Compound & Space group & System & Functional & Computed optical gap [eV] & lab value \\
\hline
PbTlI$_{3}$ & Cmcm & at the r2SCAN+rVV10 geometry & r2SCAN+rVV10 with independent particles and HSE06's gap, where absorption reaches 1 per μm & 3.11 & band gap = 2.3 eV (indirect) \\